TiSbTe4 (P3)
functional: r²SCAN+rVV10
formation energy: -0.4 eV atom⁻¹